{"compound": "the reaction CH3CH2OH* → CH3CHOH* + H* on Mo(110) precovered with 4.5 N(CH3)2 per nm²", "system": "1.12 nm² cell", "method": "harmonic transition-state theory on RPBE//rev-vdW-DF2", "remark": "the layer rearranges into a higher form than its reference, and a lower one may exist", "log₁₀(k_−1/s⁻¹), reverse step, per site with θ = 1 for each reacting adsorbate, T = 300 °C": 8.8, "log10(reaction probability per collision from the gas) at 300 °C, site blocking by the layer ignored": -18.8}
{"compound": "Si2H6* → SiH3SiH2* + H* on the Ni/Si-terminated NiSi(010) surface (lattice parameters b < a < c)", "method": "harmonic transition-state theory on r²SCAN+rVV10//rev-vdW-DF2", "remark": "the same calculation in rev-vdW-DF2 missed its lab check on barriers; further bonds break past the saddle", "log₁₀(k_−1/s⁻¹), reverse step, per site with θ = 1 for each reacting adsorbate, T = 300 °C": 3.4, "log10 of the reactive sticking coefficient at 300 °C": 0.0}
{"compound": "reaction cyclo[CCHCHCHCHCH]* → cyclo[CCCHCHCHCH]* + H* on Ru/Si-terminated CsCl-type RuSi(110) precovered with 12.3 Si per nm²", "system": "A = 0.97 nm²", "method": "harmonic transition-state theory on RPBE//rev-vdW-DF2", "remark": "the barrier may be too high, as the path starts above the reactants' lowest state; the surface itself rearranges", "log₁₀(k_−1/s⁻¹), reverse step, per site with θ = 1 for each reacting adsorbate, T = 300 °C": 2.4}
{"compound": "reaction Si3H8* + Cl* → SiH3SiH2SiH2* + HCl* on Ni-terminated δ-Ni2Si(100) (axes b < a < c) precovered with 5.7 Cl per nm²", "system": "A = 1.05 nm²", "method": "harmonic transition-state theory on r²SCAN+rVV10//rev-vdW-DF2", "remark": "the same calculation in rev-vdW-DF2 missed its lab check on clean surfaces' barriers; an adsorbed state may be short-lived; an adsorbate has partly split; the barrier may be too high, as the path starts above the reactants' lowest state; the layer rearranges into a higher form than its reference, and a lower one may exist; close to its periodic image, so may depend on the cell's size", "log₁₀(k_−1/s⁻¹), reverse step, per site with θ = 1 for each reacting adsorbate, T = 300 °C": -2.5}
{"compound": "RhCl(CO)2* + B* → Rh(CO)2* + BCl* step on the (111) surface of Rh", "method": "harmonic transition-state theory on RPBE//rev-vdW-DF2", "remark": "a ligand is bound by another atom than usual", "log₁₀(k_−1/s⁻¹), reverse step, per site with θ = 1 for each reacting adsorbate, T = 300 °C": 4.9}
{"compound": "dissociation of adsorbed SiH2I2 into adsorbed SiHI2 and H on Co/Si-terminated CoSi(100) with 5.1 preadsorbed I atoms per nm²", "system": "A = 1.17 nm²", "method": "harmonic transition-state theory on RPBE//rev-vdW-DF2", "remark": "the layer rearranges into a higher form than its reference, and a lower one may exist; the search may have missed a lower arrangement of the layer", "log₁₀(k_−1/s⁻¹), reverse step, per site with θ = 1 for each reacting adsorbate, T = 300 °C": 10.7}
{"compound": "HCHO* decomposition to HCO* + H* over Ru(0001) in the presence of coadsorbed ethylcyclopentadienyl (EtCp) at 1.9 nm⁻²", "system": "A = 1.59 nm²", "method": "harmonic transition-state theory on optB88-vdW//rev-vdW-DF2", "remark": "the same calculation in rev-vdW-DF2 missed its lab check on clean surfaces' barriers; an adsorbed state may be short-lived", "log₁₀(k_−1/s⁻¹), reverse step, per site with θ = 1 for each reacting adsorbate, T = 300 °C": 9.0}
{"compound": "surface reaction SiClI2_ads → SiClI_ads + I_ads on tetragonal MoSi2(110) terminated by both Mo and Si atoms", "method": "harmonic transition-state theory on optB88-vdW//rev-vdW-DF2", "remark": "the same calculation in rev-vdW-DF2 missed its lab check on barriers; further bonds break past the saddle", "log₁₀(k_−1/s⁻¹), reverse step, per site with θ = 1 for each reacting adsorbate, T = 300 °C": 10.4}
{"compound": "H loss from SiH3Cl* to give SiH2Cl* and H* on the Si-terminated (10-12) facet of NbSi2 already carrying 13.7 Si adatoms per nm²", "system": "A = 1.53 nm²", "method": "harmonic transition-state theory on optB88-vdW//rev-vdW-DF2", "remark": "the same calculation in rev-vdW-DF2 missed its lab check on clean surfaces' barriers; the surface itself rearranges; the layer has a lower arrangement that the search missed", "log₁₀(k_−1/s⁻¹), reverse step, per site with θ = 1 for each reacting adsorbate, T = 300 °C": -1.2}
{"compound": "the reaction Si2H6* → SiH3SiH2* + H* on Si-terminated C54-TiSi2(111) precovered with 1.7 C6H6 per nm²", "system": "1.82 nm² cell", "method": "harmonic transition-state theory on RPBE//rev-vdW-DF2", "log₁₀(k_−1/s⁻¹), reverse step, per site with θ = 1 for each reacting adsorbate, T = 300 °C": 11.5, "log10(reaction probability per collision from the gas) at 300 °C, site blocking by the layer ignored": -5.2}
{"compound": "BH2OC(CH3)(CHC(CH3)(O))(a) → BHOC(CH3)(CHC(CH3)(O))(a) + H(a) on iridium(211)", "method": "harmonic transition-state theory on optB88-vdW//rev-vdW-DF2", "remark": "the same calculation in rev-vdW-DF2 missed its lab check on barriers; the path may not begin at the reactant's pose; no saddle, as the path falls straight to the products", "log₁₀(k_−1/s⁻¹), reverse step, per site with θ = 1 for each reacting adsorbate, T = 300 °C": 6.1, "log10 of the reactive sticking coefficient at 300 °C": 0.0}
{"compound": "Si2H6* dissociation to SiH3SiH2* + H* on the (10-12) face of Si-terminated TaSi2 carrying 7.9 CH3 per nm²", "system": "A = 1.53 nm²", "method": "harmonic transition-state theory on optB88-vdW//rev-vdW-DF2", "remark": "the same calculation in rev-vdW-DF2 missed its lab check on clean surfaces' barriers; the surface itself rearranges; the layer rearranges into a higher form than its reference, and a lower one may exist; an adsorbed state may be short-lived; the layer has a lower arrangement that the search missed; the barrier may be too low, as DFT didn't follow the whole path", "log₁₀(k_−1/s⁻¹), reverse step, per site with θ = 1 for each reacting adsorbate, T = 300 °C": 0.4}